Computed values

At the DFT-PBEsol level, a neutral H interstitial in antifluorite Li2S [Fm-3m] (48-atom cell) (remark: doubtful: differences from other cells or methods may come from unequal k-meshes, smearings or other settings) shows a maximum local spin moment of 0.179 μ_B.
At the DFT-PBEsol level, Sb substituting for Si in Cd2GeSiO6 [R3] (1 in 4) shows a substitution energy of 4.8 eV.
At the PBE+D3(BJ) level, MoW₃S₈ [P6̄m2] shows a lattice parameter a of 3.153 Å and a length of lattice vector c of 24.26 Å.
According to DFT-PBE, an As(Si) center (6-fold site) in ReNbSi [P31m] (site fraction 1/9) has a substitution energy of 1.2 eV.
As measured, WTe2 (1T') has a band gap of 0.06 eV (monolayer, film, epitaxial, approximate, spin-orbit gap, STS and ARPES). At the DFT (LDA) level, a sheet of 2H-WTe2 [P63/mmc] (4 layers) shows a calculated band gap E_g of 0.9 eV.
At the DFT (LDA) level, a sheet of 6R-PbI2 [R-3m] (2 layers) shows a cleavage energy of 0.1 J/m2.
According to rVV10, BAlAsSb [Cm] (remark: doubtful: it includes the strain energy of another functional's geometry) has a formation energy per atom of 0.2 eV atom⁻¹.
At the DFT-PBE level, a Hg(Li) center (site 1 of 2) in NbTaLi₂O₆ [R3] (site fraction 1/8) shows a calculated largest E_g near the Fermi energy of 2.986 eV and a calculated energy separation between the highest filled and lowest empty states of 0.000 eV.
According to DFT-PBEsol, a neutral Ge vacancy (site 1 of 3) in Ge3Si3N8 [Pm] (28-atom cell) has an average displacement of first-nearest-neighbor atoms away from the defect site of 0.026 Å and a maximum host-atom displacement Δr_max of 0.155 Å.
According to HSE06@PBE, zinc blende SiGe(110) surface (9.8 Å film with H-terminated surfaces) has a CBM depth below vacuum of 3.2 eV.
At the DFT-PBEsol level, a Pb(Al) center in A15 AlV₃ (site fraction 1/8) shows a maximum local spin moment of 0.000 μ_B.
According to optB88-vdW, the (110) surface of Ti3Mo4 [C2/m] (12.7 Å film) has a density of states within about 0.2 eV of the Fermi energy of 1.192 states/eV per atom.
According to DFT-r2SCAN, Li2ClI [R-3m] has a calculated minimum direct energy gap of 4.055 eV.
At the DFT-PBE level, NbZrHf₄N₆ [P3m1] shows a density of states within about 0.4 eV of the Fermi energy of 0.329 states/eV per atom.
According to DFT-r2SCAN, N substituting for C (next to 1 Si) in HfSiC2 [P3m1] (1 in 16) has a calculated largest E_g near the Fermi energy of 1.016 eV and a calculated energy separation between the highest filled and lowest empty states of 0.000 eV.
When bulk GaInO3 (β-Ga2O3 type, C2/m) is measured, the band gap is 3.3 eV (approximate). According to HSE06@PBE, β-GaInO₃(100) surface (thickness t = 19.1 Å) (remark: doubtful: the step to a band edge, which was taken from another method's bands, may not hold here) has a calculated band gap E_g of 3.3 eV.